DFT results

Formula; System; Theory; Remark; Electron injection barrier shift (positive = EWF increase) [eV]
Mg on Hf's site in a stack of amorphous HfO2 between TiN(001) electrodes; 2.4 Å from the electrode's outer plane at interface 1, at a site bonded to 1 N + 5 O, 8.6×10¹³ per cm²; r2SCAN; "one site in one model; only its sign was checked against measurements"; 0.26
La on the Al site of an amorphous Al2O3 film stacked between Ru(0001) electrodes; 5-fold O-coordinated site in a-Al2O3, 4.1 Å from the electrode's outermost plane at interface 1, 10.5×10¹³ cm⁻²; HSE06; "one site in one model; the defect moves or rebonds away from this site; run without spin; only its sign was checked against measurements"; 0.28